formula  symmetry  case  method  vacancy-induced Δμ_tot [Bohr magnetons]
HgCd4S5  Cmc21  neutral Cd vacancy  DFT (r2SCAN)  0.00
NiGeF6  R-3  neutral Ge vacancy  DFT (r2SCAN)  0.00
HfZr4N6  Cmcm  neutral N vacancy  DFT (r2SCAN)  0.00
HgCdSeS  R3m  neutral Se vacancy  r2SCAN+rVV10  0.00
MgCdZn2S4  I-4  neutral Cd vacancy  r2SCAN+rVV10  0.00
InAsS4  I-4  neutral In vacancy  r2SCAN+rVV10  1
Pb2ZrTiO6  I4mm  neutral Zr vacancy  DFT (r2SCAN)  2
Mg5Au4Zn4  I4/m  neutral Mg vacancy  DFT (r2SCAN)  0.00
CaGe4O9  C2  neutral O vacancy  hybrid DFT (HSE06)  0.00
Ga2AlTe3  C2/m  neutral Al vacancy  r2SCAN+rVV10  0.00
defect chalcopyrite cadmium gallium selenide  -  neutral Ga vacancy  r2SCAN+rVV10  1
Mg2In2Se5  P-3m1  neutral Se vacancy  HSE06+D3  0.00